Calculated properties

monoclinic HfO2, Ba_Hf–W_Hf complex, charge -2, spin 1, about C1 symmetry by PBEsol on HSE06 geometries => net unpaired spin on all barium atoms combined 0.00 electrons, net unpaired spin on all hafnium atoms combined 0.15 electrons, net unpaired spin on all oxygen atoms combined 0.53 electrons, net unpaired spin on all tungsten atoms combined 1.32 electrons